Calculated properties

Crystal  Symmetry  Method  Result
Ca2RuNbO6  P4/mmm, #123  PBE  calculated band gap 0.00 eV
Hf6AlSiC4  P-6m2, #187  PBE  formation energy -0.87 eV per atom
ordered Sn0.5Ge0.5Se  Pmc21, #26  HSE06@PBE  calculated band gap 1.13 eV
ordered Ba0.5Sr0.5TiO3  P4/mmm, #123  rigid-ion Morse (force field)  bulk modulus 165 GPa